Calculated properties

Crystal	System	Functional	Remark	ΔE of dissociation at 0 K [eV]
gas-phase dissociation BCl2(AsH3)⁻ → BCl(AsH3)⁻ (rearranged) + Cl	-	ωB97M-V//ωB97X-D3(BJ)	not checked against measurements	1.97
the gas-phase dissociation Co(allyl)(CO)3⁺ → Co(CO)3 + allyl⁺	-	ωB97M-V//ωB97X-D3(BJ)	not checked against measurements; the double hybrid and the other functionals disagree	3.37
gas-phase dissociation GeCl2(OH2)⁻ (in loosely held pieces) → GeCl(OH2)⁻ (as loosely held pieces) + Cl	-	ωB97M-V//ωB97X-D3(BJ)	not checked against measurements	4.30
gas-phase dissociation BMe2(SiCl3)⁺ → BMe2⁺ + SiCl3	-	ωB97M-V//ωB97X-D3(BJ)	not checked against measurements	0.62
the gas-phase dissociation HfCpH⁻ → HfCp⁻ + H	-	ωB97M-V//ωB97X-D3(BJ)	not checked against measurements	3.17
gas-phase dissociation C2F5CH=CH2⁻ (much stretched) → CF3CF2CHCH + H⁻	parent molecule: 3,3,4,4,4-pentafluoro-1-butene	ωB97M-V//ωB97X-D3(BJ)	not checked against measurements; the ion is at best metastable; a dipole-bound anion wouldn't show in this basis	3.86
TaF$_5$⁺ → F⁺ + TaF$_4$ in the gas phase	-	ωB97M-V//ωB97X-D3(BJ)	not checked against measurements	10.04
dissociation of MoCl$_2$(CO)$_2$⁺ into MoCl$_2$(CO)⁺ and CO in the gas phase	-	ωB97M-V//ωB97X-D3(BJ)	not checked against measurements	1.44
gas-phase dissociation HNO3⁺ (in loosely held pieces) → HONO + O⁺	parent molecule: nitric acid	ωB97M-V//ωB97X-D3(BJ)	not checked against measurements; unsure, as CCSD(T) disagrees	5.70
gas-phase dissociation MoO2Cl2(NHMe2)⁻ → MoO2Cl(NHMe2) + Cl⁻	-	ωB97M-V//ωB97X-D3(BJ)	not checked against measurements	1.97
the gas-phase dissociation GeH2F⁻ → GeHF + H⁻	-	ωB97M-V//ωB97X-D3(BJ)	not checked against measurements	3.06
gas-phase dissociation SeMeCl⁻ → SeCl + CH3⁻	-	ωB97M-V//ωB97X-D3(BJ)	not checked against measurements	3.96
gas-phase dissociation GeCpMe3⁻ (in loosely held pieces) → GeMe3⁻ + Cp	-	ωB97M-V//ωB97X-D3(BJ)	not checked against measurements; the ion is at best metastable	1.01
gas-phase dissociation SnMe3(CH2tBu)⁺ → SnMe2(CH2tBu) + CH3⁺	-	ωB97M-V//ωB97X-D3(BJ)	not checked against measurements	4.61
RuH$_2$(PF$_3$)$_4$⁻(g) → RuH$_2$(PF$_3$)$_3$(g) + PF$_3$⁻(g)	-	ωB97M-V//ωB97X-D3(BJ)	not checked against measurements	2.90
the gas-phase dissociation AlH2Br⁻ → AlH2 + Br⁻	-	ωB97M-V//ωB97X-D3(BJ)	not checked against measurements	1.80
anion dissociation (InCl(OH)$_2$⁻ → In(OH)$_2$ + Cl⁻, gas phase)	-	ωB97M-V//ωB97X-D3(BJ)	not checked against measurements	1.92
the gas-phase dissociation AlH(OEt)⁻ → AlH + OEt⁻	-	ωB97M-V//ωB97X-D3(BJ)	not checked against measurements	2.90
gas-phase dissociation InCl2(OCH2CF3)⁺ → InCl2 + OCH2CF3⁺ (rearranged)	-	ωB97M-V//ωB97X-D3(BJ)	not checked against measurements	1.06
the gas-phase dissociation TeMe⁻ → Te⁻ + CH3	-	ωB97M-V//ωB97X-D3(BJ)	not checked against measurements	1.98
gas-phase cleavage of the parent ion AlH(NH$_3$)⁺ into the fragment ion Al(NH$_3$)⁺ and atomic H	-	ωB97M-V//ωB97X-D3(BJ)	not checked against measurements	1.26
gas-phase dissociation C2F5I⁻ → CF2ICF2⁻ (as loosely held pieces) + F	parent molecule: pentafluoroiodoethane	ωB97M-V//ωB97X-D3(BJ)	not checked against measurements	3.48
gas-phase dissociation MoO(OMe)2⁺ → MoO(OMe) + OCH3⁺ (rearranged)	-	ωB97M-V//ωB97X-D3(BJ)	not checked against measurements	3.74
gas-phase cleavage of the parent ion MoCl$_4$Br⁺ into the fragment ion MoCl$_4$⁺ and atomic Br	-	ωB97M-V//ωB97X-D3(BJ)	not checked against measurements	0.60